At the PBE0 level, rock-salt LiF shows a magnetic moment of 0.00 μ_B/atom. At the r2SCAN+U level, MnV4O5 (C2/m) shows a heat of formation of -2.09 eV atom⁻¹. According to r2SCAN+U, KLaCo2O5 (P4/mmm) has a volume of 13.0 A^3/atom. According to r2SCAN, CoO(OH) (Pmn2_1) has a heat of formation of -1.23 eV atom⁻¹.